DFT results

When rhombohedral K2Pr2IrO7 in R-3c is calculated with r2SCAN, the potassium 3p occupation number per atom is 6.0, the normalized first moment of the occupied K 3p projected density of states about the VBM is -12.18 eV, the praseodymium 5d occupation number per atom is 1.2, the normalized first moment of the occupied Pr 5d projected density of states about the VBM is -2.27 eV, the iridium 5d occupation number per atom is 6.0 and the normalized first moment of the occupied Ir 5d projected density of states about the VBM is -4.90 eV. We ran r2SCAN+rVV10 on tetragonal Cs2Hg2SnBr4 in I4/mmm and found that its ΔHf is -1.19 eV atom⁻¹. We ran r2SCAN shifted to the HSE06 gap on orthorhombic SrYAgS3 in Cmcm and found that its direct absorption edge (α = 1 μm⁻¹) is 3.03 eV, its calculated absorption onset energy minus bandgap is 0.36 eV, its direct absorption edge (α = 10 μm⁻¹) is 3.92 eV, its direct optical absorption coefficient α at λ = 589 nm is 0.00 per μm and its ideal solar cell efficiency for a 0.5 μm thick absorber with direct absorption only is 3.8 %. We ran r2SCAN on monoclinic BaCu2F8 in C2 and found that its elastic modulus c44 is 25.5 GPa, its elastic modulus c55 is 25.4 GPa, its elastic modulus c66 is 10.7 GPa, its elastic modulus c15 is 10.1 GPa, its elastic modulus c25 is 5.1 GPa and its elastic modulus c35 is 9.9 GPa. We ran HSE06 on tetragonal GdDyZn2As2O2 in P4mm (remark: 4f levels left out) and found that its calculated electronic band gap is 1.75 eV. We ran r2SCAN+rVV10 on monoclinic C7H6AgN5 in P21/c and found that its distance between the nearest nitrogen and hydrogen atoms is 1.02 angstrom, its distance between the nearest carbon and hydrogen atoms is 1.08 angstrom, its first-neighbor distance r(N–N) is 1.29 angstrom, its distance between the nearest carbon and nitrogen atoms is 1.34 angstrom, its first-neighbor distance r(C–C) is 1.38 angstrom and its distance between the nearest silver and nitrogen atoms is 2.12 angstrom. We ran r2SCAN on HfPt5 in Cmmm and found that its ΔHf is -0.79 eV atom⁻¹. We ran r2SCAN on orthorhombic Zr2Fe2Al in Immm (remark: metallic, and in good metals electrons carry most of the heat) and found that its ratio of bulk modulus to shear modulus is 2.13, its longitudinal wave velocity is 5.49 km s⁻¹, its transverse elastic wave velocity vt is 2.95 km s⁻¹, its average sound speed v_avg is 3.30 km s⁻¹, its ΘD is 383 K and its minimum lattice thermal conductivity κ_min is 0.97 W/m·K.